First-principles data

r2SCAN gives a Zn atom (bonded to 4 O; 3.91 Å from the defect) at interstitial H (charge -1; as H on metal; nearest metals Zn at 1.9 Å, In at 1.9 Å, Zn at 1.9 Å, Zn at 3.2 Å and Zn at 3.2 Å) in In-Zn-O in the amorphous phase (In:Zn at. ratio 1:2) (remark: not checked against measurements; a learned potential made the glass; usually not the lowest form at this charge; includes a lasting rearrangement of the glass; without the cell's charged background, about 0.2 eV higher per unit of positive charge; with the core hole its sign may differ) an initial-state chemical shift of the Zn 1s binding energy from its mean in the defect-free film of -0.16 eV and a defect-induced initial-state shift in the Zn 1s binding energy of the same atom of -0.14 eV.
r2SCAN predicts that a Zn atom (bonded to 4 O; 2.35 Å from the defect) at interstitial H (charge -1; as a hydroxyl; nearest metals Zn at 2.3 Å, Zn at 2.5 Å, Zn at 2.8 Å, Zn at 3.0 Å and Zn at 3.4 Å) in Ga-Zn-O in the amorphous phase (Ga:Zn at. ratio 1:5) (remark: not checked against measurements; a learned potential made the glass; metals trap two of the electrons, and in HSE06 such forms are almost never as stable as charge +1; includes a lasting rearrangement of the glass; without the cell's charged background, about 0.2 eV higher per unit of positive charge; with the core hole its sign may differ) has an initial-state chemical shift of the Zn 1s binding energy from its mean in the defect-free film of 0.27 eV and a defect-induced initial-state shift in the Zn 1s binding energy of the same atom of -0.19 eV.
r2SCAN predicts that a Zn atom (bonded to 4 O; 2.22 Å from the defect) at interstitial H (charge +1; as a hydroxyl; nearest metals Zn at 2.2 Å, Zn at 2.4 Å, Zn at 2.5 Å, Zn at 2.6 Å and Zn at 3.0 Å) in In-Zn-O in the amorphous phase (In:Zn at. ratio 1:5) (remark: not checked against measurements; a learned potential made the glass; includes a lasting rearrangement of the glass; without the cell's charged background, about 0.2 eV higher per unit of positive charge; with the core hole its sign may differ) has an initial-state chemical shift of the Zn 1s binding energy from its mean in the defect-free film of 0.06 eV and a defect-induced initial-state shift in the Zn 1s binding energy of the same atom of 0.01 eV.
r2SCAN gives a Zn atom (bonded to 4 O; 3.70 Å from the defect) at an O vacancy (charge 0; the missing O was bonded to 2 In and 2 Zn; nearest metals In at 1.3 Å, Zn at 2.1 Å, In at 2.4 Å, Zn at 3.1 Å and Zn at 3.1 Å) in amorphous 2:1:3 indium-gallium-zinc oxide (remark: not checked against measurements; a learned potential made the glass; with the core hole its sign may differ) an initial-state chemical shift of the Zn 1s binding energy from its mean in the defect-free film of 0.31 eV and a defect-induced initial-state shift in the Zn 1s binding energy of the same atom of 0.08 eV.